Formula; Symmetry; Functional; Result
Rb2SmAcSe4; P2/m; r2SCAN+rVV10; "m* of holes at 4° from the a-axis 0.64 m0; effective hole mass parallel to b 0.83 m0; valence-band hole effective mass at an angle of 4° to the reciprocal axis c* 3.2 m0"
C12H10CuN12; P-1; r2SCAN+rVV10; "number of electrons in occupied 1s states per H atom 0.6; mean energy of the filled hydrogen 1s states measured from the valence band edge -6.76 eV"
RaSr2Te3; P-3m1; r2SCAN+rVV10; "mean Bader basin volume V_Bader of Ra 33.6 Å^3; mean Bader basin volume V_Bader of Sr 21.1 Å^3; mean Bader basin volume V_Bader of Te 55.1 Å^3"
CrCo2InC; P4/mmm; r²SCAN; "wavelength at the reflectance minimum 410 nm; dip reflectance 34 %"
Pt2HfSn; Cmcm; r²SCAN; computed E_g 0.00 eV
La6SbAs3Se2; C2/m; r2SCAN+rVV10; "main component V_zz of the EFG tensor at Sb -1.64 ×10²¹ V/m²; EFG asymmetry parameter η at the Sb site 0.05; Sb NQCC (absolute value) 21.5 MHz; frequency of the uppermost Sb NQR line 6.46 MHz"
Pd5AuAl3; P63/mcm; r²SCAN; "plasma energy 5.41 eV; Fermi velocity v_F (rms) 6.92 ×10⁵ m/s; ρ_0 × λ 12.8 ×10⁻¹⁶ Ω m²; min. plasma freq. 4.84 eV; maximum plasma frequency 5.67 eV; electrical resistivity times electron mean free path (ρ·λ) for transport along the best axis 12.0 ×10⁻¹⁶ Ω m²"
ErLu2N3; P-3m1; r²SCAN; "electron DOS effective mass 0.54 m0; conduction-band effective DOS at 300 K 1e+19 per cm³; gap to the next-higher conduction band 3.69 eV; effective mass of a hole (m*_h) 0.47 m0; m*_DOS,h 1.1 m0; effective DOS N_v (T = 300 K) 2.8e+19 per cm³"